First-principles data

half-Heusler HoPdBi, neutral point defect V(Pd), 24-atom supercell; hybrid DFT (HSE06); near-Fermi-level density of states (DOS, window half-width ≈ 0.4 eV) 0.592 states/eV per atom; spin polarization near the Fermi level -69.16 %; total spin moment per cell 30.53 μ_B; largest atomic spin magnetic moment 4.041 μ_B
Sr3Ag9Zn2 [Immm], Ca substituting for Sr (16-fold site), 16.7% Ca; hybrid DFT (HSE06); near-Fermi-level density of states (DOS, window half-width ≈ 0.4 eV) 0.326 states/eV per atom
Y5Bi4Te [I4/m]; DFT (r2SCAN) (remark: doubtful); near-Fermi-level density of states (DOS, window half-width ≈ 0.4 eV) 0.286 states/eV per atom
Sc3CoAl3Sn2 [P31m]; rev-vdW-DF2; near-Fermi-level density of states (DOS, window half-width ≈ 0.4 eV) 0.461 states/eV per atom